* BaMg2Ge2 in I4/mmm: HSE03+SOC electronic density of states near the Fermi level (within about 0.2 eV) 0.214 states/eV per atom
* hexagonal Y2SnC(10-10) surface in P63/mmc, 9.3 Å film: DFT-HSE06 electronic density of states near the Fermi level (within about 0.2 eV) 0.324 states/eV per atom
* trigonal Ta4Nb5(10-10) surface in P-3m1, 8.0 Å film: DFT-r2SCAN electronic density of states near the Fermi level (within about 0.2 eV) 1.244 states/eV per atom
* tetragonal SrYSb in I4/mmm: DFT (LDA) electronic density of states near the Fermi level (within about 0.2 eV) 1.180 states/eV per atom
* Au2SnSb2 in R-3m: DFT-r2SCAN electronic density of states near the Fermi level (within about 0.2 eV) 0.445 states/eV per atom
* monoclinic HfNb5C4(100) surface in C2/m, 6.6 Å film: DFT-PBEsol (remark: doubtful) electronic density of states near the Fermi level (within about 0.2 eV) 0.930 states/eV per atom
* rhombohedral PtAg2Cu4(11-20) surface in R3m, 6.8 Å film: DFT-PBEsol electronic density of states near the Fermi level (within about 0.2 eV) 0.415 states/eV per atom
* tetragonal HfTaSi in I4/mmm: WC electronic density of states near the Fermi level (within about 0.2 eV) 0.437 states/eV per atom
* tetragonal MnRh2Al3(101) surface in P4/mmm, 11.2 Å film: DFT-HSE06 electronic density of states near the Fermi level (within about 0.2 eV) 0.256 states/eV per atom, DOS spin polarization near E_F 11.39 %, largest on-site spin moment 3.780 Bohr magnetons
* tetragonal LaAg2Sn2(100) surface in I4/mmm, 6.8 Å film: DFT-r2SCAN (remark: doubtful) electronic density of states near the Fermi level (within about 0.2 eV) 0.482 states/eV per atom
* tetragonal MoRu3Al2(110) surface in P4/mmm, 8.4 Å film: OFR2 electronic density of states near the Fermi level (within about 0.2 eV) 0.644 states/eV per atom
* tetragonal Ti2PtSi2(100) surface in P4/mbm, 9.3 Å film: r2SCAN+SOC electronic density of states near the Fermi level (within about 0.2 eV) 0.737 states/eV per atom